DFT results

Calculations on La6PdZn5 [Cmmm] with DFT (r2SCAN) yield an E_f of -0.40 eV per atom.